crystal & space group & method & result \\
\hline
SrMnZrN3 & P21/m & r2SCAN shifted to the HSE06 gap & 589 nm refractive index along an indicatrix axis inclined at 27° to a 2.56; n(589 nm) at 41° from c 3.86; refractive index at 589 nm for light polarized along b 4.25 \\
Fr2VS2 & Ibam & r2SCAN+rVV10 shifted to the HSE06 gap & refractive index at 589 nm for light polarized along a 2.04; refractive index at 589 nm for light polarized along b 2.06; refractive index n_c at 589 nm 2.54 \\
C4H10I3NOPb & P212121 & r2SCAN shifted to the HSE06 gap+SOC & refractive index at 589 nm for light polarized along a 2.32; refractive index at 589 nm for light polarized along b 2.25; refractive index n_c at 589 nm 2.13 \\
Ca2(CN2)I2 & C2/m, No. 12 & r2SCAN+rVV10 shifted to the HSE06 gap & n(589 nm) at 20° from c 1.86; refractive index at 589 nm for light polarized along b 1.88; 589 nm refractive index along an indicatrix axis inclined at 14° to a 2.11 \\
CoPaTe2 & P1, No. 1 & r2SCAN+rVV10 shifted to the HSE06 gap & n(589 nm) at 33° from c 4.01; refractive index at 589 nm for light polarized at 53° to b 4.38; refractive index at 589 nm for light polarized at 39° to b 4.80 \\
C12H13BN8 & P21, No. 4 & r2SCAN+rVV10 shifted to the HSE06 gap & refractive index at 589 nm for light polarized along b 1.75; 589 nm refractive index along an indicatrix axis inclined at 21° to a 1.76; n(589 nm) at 25° from c 1.77 \\
LiMgScF6 & P42nm, No. 102 & r2SCAN shifted to the HSE06 gap & RI at 589 nm (polarization ⊥ c) 1.43; refractive index n_c at 589 nm 1.46 \\
Zn2PCl & I-42d, No. 122 & r2SCAN shifted to the HSE06 gap & RI at 589 nm (polarization ⊥ c) 2.42; refractive index n_c at 589 nm 2.52 \\
C16H6O10Ti2 & I4122, No. 98 & r2SCAN+rVV10 shifted to the HSE06 gap & RI at 589 nm (polarization ⊥ c) 1.54; refractive index n_c at 589 nm 1.79 \\
BaInVF6 & P3m1 & r2SCAN+U shifted to the HSE06 gap & RI at 589 nm (polarization ⊥ c) 1.76; refractive index n_c at 589 nm 1.72 \\
NaLi2LaAs2 & P-3m1 & r2SCAN shifted to the HSE06 gap & RI at 589 nm (polarization ⊥ c) 4.03; refractive index n_c at 589 nm 3.78 \\
C10H10N4O2 & P-1, No. 2 & r2SCAN+rVV10 shifted to the HSE06 gap & 589 nm refractive index along an indicatrix axis inclined at 23° to a 1.55; n(589 nm) at 47° from c 1.98; refractive index at 589 nm for light polarized at 34° to b 2.43 \\
BiTaO4 & Pnna & r2SCAN shifted to the HSE06 gap & refractive index at 589 nm for light polarized along a 2.30; refractive index at 589 nm for light polarized along b 2.31; refractive index n_c at 589 nm 2.27 \\
Ra2InO3F & P4/nmm, No. 129 & r2SCAN shifted to the HSE06 gap & RI at 589 nm (polarization ⊥ c) 1.94; refractive index n_c at 589 nm 1.93 \\
CaPd(CO3)2 & R-3 & r2SCAN shifted to the HSE06 gap & RI at 589 nm (polarization ⊥ c) 1.96; refractive index n_c at 589 nm 1.70 \\
Rb3Nd2TmTe6 & C2/m, No. 12 & r2SCAN+rVV10 shifted to the HSE06 gap & RI (λ = 589 nm, ⊥ ab plane) 2.58; refractive index at 589 nm for light polarized along b 2.89; refractive index at 589 nm for light polarized along a 2.89 \\
Cs3RbAg2P2 & Pm & r2SCAN+rVV10 shifted to the HSE06 gap & 589 nm refractive index along an indicatrix axis inclined at 33° to a 2.57; n(589 nm) at 51° from c 3.30; refractive index at 589 nm for light polarized along b 3.44 \\
TlCuSbBr6 & C2, No. 5 & r2SCAN+rVV10 shifted to the HSE06 gap & 589 nm refractive index along an indicatrix axis inclined at 23° to a 1.98; n(589 nm) at 18° from c 2.26; refractive index at 589 nm for light polarized along b 2.64 \\
BaCeAcN3 & P21/m, No. 11 & r2SCAN shifted to the HSE06 gap & refractive index at 589 nm for light polarized along b 3.20; 589 nm refractive index along an indicatrix axis inclined at 16° to a 3.23; n(589 nm) at 28° from c 3.36 \\
ordered Mg0.4Cd0.6Se & I-4m2, No. 119 & r2SCAN+rVV10 shifted to the HSE06 gap & RI at 589 nm (polarization ⊥ c) 2.51; refractive index n_c at 589 nm 2.49 \\
TbDyNBrCl2 & C2/m, No. 12 & r2SCAN+rVV10 shifted to the HSE06 gap & 589 nm refractive index along an indicatrix axis inclined at 22° to a 2.07; refractive index at 589 nm for light polarized along b 2.11; n(589 nm) at 51° from c 2.13 \\
NaGa2PaBr8 & P2/m, No. 10 & r2SCAN+rVV10 shifted to the HSE06 gap & refractive index at 589 nm for light polarized along b 2.11; 589 nm refractive index along an indicatrix axis inclined at 28° to a 2.30; n(589 nm) at 30° from c 2.70 \\
C9H20N2O4 & P21 & r2SCAN+rVV10 shifted to the HSE06 gap & refractive index at 589 nm nearly normal to the ab plane 1.56; refractive index at 589 nm for light polarized along b 1.59; 589 nm refractive index along an indicatrix axis inclined at 8° to a 1.60 \\
MgBe2P2 & P-3m1 & r2SCAN shifted to the HSE06 gap & RI at 589 nm (polarization ⊥ c) 3.10; refractive index n_c at 589 nm 3.20 \\
CuCrTiS4 & Pnma, No. 62 & r2SCAN shifted to the HSE06 gap & refractive index at 589 nm for light polarized along a 3.68; refractive index at 589 nm for light polarized along b 3.44; refractive index n_c at 589 nm 3.65 \\
K2CaTa2O7 & I4/mmm, No. 139 & r2SCAN shifted to the HSE06 gap & RI at 589 nm (polarization ⊥ c) 1.95; refractive index n_c at 589 nm 2.01 \\
RbMnBr2Cl & R-3m, No. 166 & r2SCAN+U+rVV10 shifted to the HSE06 gap & RI at 589 nm (polarization ⊥ c) 1.84; refractive index n_c at 589 nm 1.85 \\
Tl2Zn3TcF12 & R-3m, No. 166 & r2SCAN shifted to the HSE06 gap & RI at 589 nm (polarization ⊥ c) 1.62; refractive index n_c at 589 nm 1.63 \\
KAgCrO4 & P21/m, No. 11 & r2SCAN shifted to the HSE06 gap & refractive index at 589 nm nearly normal to the ab plane 1.98; refractive index at 589 nm for light polarized along b 2.15; 589 nm refractive index along an indicatrix axis inclined at 9° to a 2.20 \\
MnRhPuO6 & C2/c, No. 15 & r2SCAN+U shifted to the HSE06 gap & n(589 nm) at 10° from c 2.73; n(589 nm) nearly ⊥ bc 2.96; refractive index at 589 nm for light polarized along b 3.82 \\
Tl2MnBrCl3 & Immm, No. 71 & r2SCAN+U+rVV10 shifted to the HSE06 gap & refractive index at 589 nm for light polarized along a 2.04; refractive index at 589 nm for light polarized along b 2.01; refractive index n_c at 589 nm 2.09 \\
CdScNpO6 & P-31c, No. 163 & r2SCAN shifted to the HSE06 gap & RI at 589 nm (polarization ⊥ c) 2.34; refractive index n_c at 589 nm 2.13 \\